lithium aluminum disulfide (space group R3m); DFT (PBEsol); harmonic mean of the directional hole effective masses: 0.689 mₑ; Hill-averaged shear modulus GH: 16.50 GPa; VRH-averaged elastic modulus E: 45.57 GPa; elastic constant C11: 138.5 GPa; elastic constant C12: 45.37 GPa
AlCu2Ag (space group Pm), under uniaxial strain of +2.4% in the [010] direction; PET-OMAD-S (machine-learned potential); strain energy per atom: 1.232 meV/atom; uniaxial stress (+ tensile, − compressive): 1.151 GPa
copper dialuminide (space group I4/mmm); DFT (PBEsol) (remark: doubtful: differences from other cells or methods may come from unequal k-meshes, smearings or other settings); elastic constant C11: 169.6 GPa; elastic constant C12: 85.78 GPa; elastic constant C13: 64.29 GPa; elastic constant C33: 174.9 GPa; elastic constant C44: 2.21 GPa
AIS (space group P3m1); r2SCAN meta-GGA; calculated E_gap: 0.00 eV; vs lab value: AgInS2 (phase not stated): band gap = 1.95 eV
W3VS7Te (space group P3m1); HSE06+D3(BJ); calculated E_gap: 0.00 eV
niobium(IV) carbide (space group P63/mmc); MEAM (force field); Hill-averaged shear modulus GH: 147.7 GPa; VRH-averaged elastic modulus E: 386.2 GPa; E − E_rocksalt: 71.77 meV/atom; polycrystalline Poisson's ratio ν (Hill average): 0.308; longitudinal acoustic velocity (polycrystalline average): 8.530 km/s; speed of sound (shear waves, polycrystal): 4.495 km/s; vs lab value: NbC (B1, Fm-3m): shear modulus = 188 GPa (300 K); NbC (Fm-3m): Young's modulus = 580 GPa; NbC (cubic, Fm-3m): Poisson's ratio = 0.22 (293 K)
IrCr5 (space group P4/mmm), biaxially strained by -1.5% in the (001) plane; r2SCAN meta-GGA (remark: doubtful); magnetic moment: 0.42 Bohr magnetons per atom
AlFeMn7Ta3 (space group P3m1); DFT (PBEsol); mean atomic volume: 12.4 Å^3/atom
MoOBr2 (space group C2/m), +3.6% biaxial strain in the (100) plane; DFT-LDA; mean atomic volume: 20.9 Å^3/atom
triiron aluminide (space group Fm-3m), under uniaxial strain of -2.4% in the [111] direction; r2SCAN meta-GGA; near-Fermi-level density of states (DOS, window half-width ≈ 0.2 eV): 0.823 states/eV per atom; average band velocity magnitude at EF: 3.255 10⁵ m/s; spin polarization around the Fermi energy: -58.77 %; maximum local spin moment: 2.638 μ_B; vs lab value: unstrained Fe3Al (D03, Fm-3m): ordered moment = 2.14 μB (for Fe, the other Fe site, not Fe1)
Al5InAs5Sb (space group Cm); HSE06 hybrid DFT; calculated E_gap: 1.69 eV
Zn2Y (space group Fd-3m); DFT (PBEsol); mean atomic volume: 18.3 Å^3/atom
Zr2HfGe2 (space group P3m1); MACE-MPA-0 (machine-learned potential); mean atomic volume: 22.5 Å^3/atom
CuPd7 (space group I4/mmm), lattice fixed to that of Ag7Cu; rev-vdW-DF2; near-Fermi-level density of states (DOS, window half-width ≈ 0.2 eV): 1.802 states/eV per atom
ScPtCuSn (space group F-43m); DFT (PBEsol); formation energy per atom: -0.70 eV/atom
LiAu8 (space group I4/mmm), lattice fixed to that of Pt8Li; HISS; calculated E_gap: 0.00 eV